Computed values

(101)-oriented CoPt surface in Pmma, top layer Co, then Pt; r2SCAN meta-GGA; outward relaxation of surface Co atoms relative to the slab center: -0.26 Å
(001)-oriented B2CaO8Si2 surface in Pnma, top layer Si2O2, then O; r2SCAN meta-GGA; outward relaxation of surface O atoms relative to the slab center: 0.36 Å; outward relaxation of surface Si atoms relative to the slab center: -0.90 Å
(001)-oriented Bi2La4O surface in I4/mmm, top layer La, then Bi; r2SCAN+rVV10; outward relaxation of surface La atoms relative to the slab center: 0.02 Å
ZrCr5P3 in P21/m, (10-1) surface, ending in Zr over 2 Cr; r2SCAN meta-GGA; outward relaxation of surface Zr atoms relative to the slab center: -0.40 Å
(10-1)-oriented Ge3SbSe6 surface in P21/m, top layer Se, then Ge; r2SCAN+rVV10; outward relaxation of surface Se atoms relative to the slab center: 0.01 Å
(0001)-oriented F6PdZr surface in R-3, top layer a half-occupied layer of Pd, then 3 F; r2SCAN meta-GGA; outward relaxation of surface Pd atoms relative to the slab center: -1.20 Å
(112)-oriented CuPt3Si4Y2 surface in P-4m2, top layer PtSi, then Y2PtCuSi2; r2SCAN meta-GGA; outward relaxation of surface Si atoms relative to the slab center: -0.17 Å; outward relaxation of surface Pt atoms relative to the slab center: -0.26 Å
(10-11)-oriented F6MgPd surface in R-3, top layer a half-occupied layer of Mg, then F; r2SCAN meta-GGA; outward relaxation of surface Mg atoms relative to the slab center: -1.53 Å
Mg2CoH5 in P4/nmm, (201) surface, ending in 2 H (out of CoH4) over half a plane of Mg2H2, CoH2 (out of CoH4) and 2 Mg; r2SCAN meta-GGA; outward relaxation of surface H atoms relative to the slab center: -0.10 Å
spinel Sn3N4 in Fd-3m, (100) surface, ending in half a plane of Sn over 2 N; r2SCAN meta-GGA; outward relaxation of surface Sn atoms relative to the slab center: 0.11 Å
skippenite (Bi2Se2Te) in R-3m, (0001) surface, top layer Se, then Bi; r2SCAN+rVV10; outward relaxation of surface Se atoms relative to the slab center: -0.01 Å
(110)-oriented titanite-type CaO5Si2 surface in C2/c, top layer O, then CaSi; r2SCAN meta-GGA; outward relaxation of surface O atoms relative to the slab center: -0.30 Å